Calculated properties

PBEsol+DMFT gives ZrNi6Sb (space group P4/mmm) a max. long-lived d moment (PM state) of 0.066 μB, an instantaneous d-shell moment (maximum over sites) of 1.022 μB and a quasiparticle mass enhancement factor m*/m<sub>b</sub> of 1.358.
DFT-PBEsol predicts that Cr<sub>8</sub>Co (space group I4/mmm) has an E<sub>form</sub> of 0.07 eV per atom.
DFT-r2SCAN predicts that a neutral Sn vacancy in La3IrNi2Sn3 (space group P31m) (27-atom cell, from the pure elements) has a defect formation enthalpy ΔH<sub>f</sub> of 2.65 eV.
optB88-vdW predicts that Sb substituting for Sn in MgTi4SnC2 (space group P-6m2) (1 in 4) has an electronic density of states near the Fermi level (within about 0.4 eV) of 0.621 states/eV per atom.
DFT-r2SCAN predicts that TaV<sub>4</sub>Ga<sub>3</sub>(010) surface (space group Immm) (10.3 Å film) has a surface energy per unit area of 2.57 J/m2.
DFT-r2SCAN gives Mg<sub>4</sub>NbPd<sub>5</sub>(101) surface (space group P4/mmm) (8.7 Å film) a surface energy per unit area of 1.62 J/m2.
DFT-r2SCAN predicts that a neutral Na monovacancy (site 1 of 2) in Na<sub>2</sub>CdSnO<sub>4</sub> (space group P2/m) (32-atom cell) has a calculated widest gap in the density of states around E<sub>F</sub> of 1.955 eV and a calculated energy of the lowest unoccupied state relative to the highest occupied state of 0.000 eV.
DFT-PBEsol predicts that Cr<sub>2</sub>Co<sub>5</sub>Ir (space group I4/mmm) (remark: doubtful) has an atomic volume of 10.9 Å³/atom.
DFT-PBEsol gives a Mg-for-Ag substitution (4-fold site) in Ag<sub>6</sub>GeSO<sub>8</sub> (space group I4<sub>1</sub>/amd) (1 in 12) a substitutional energy of -3.96 eV.
mBEEF predicts that CsIF (space group I4/mmm) has a CBM effective mass of 1.29 m_0.
HISS predicts that a neutral S vacancy (next to 1 Ti and 2 Zr) in a sheet of Zr2TiS6 (27-atom cell) (remark: doubtful) has a CBM depth below vacuum of 5.12 eV.
DFT-PBEsol predicts that a Zn-for-Ag substitution (next to 9 Ag and 3 Au) in AuAg<sub>5</sub> (space group P-62m) (1 in 30) (remark: doubtful) has an electronic density of states near the Fermi level (within about 0.4 eV) of 0.292 states/eV per atom.